We ran rev-vdW-DF2 on NH2 on Ru(0001)-(1×1)-H with H in fcc hollow sites (not dissociated, surface concentration 0.99E14 cm-2) (remark: at best metastable, as a reacted form is lower in r2SCAN+rVV10; a bond of the surface opens) and found that its shortest bond from adsorbate N to surface Ru is 2.10 angstrom.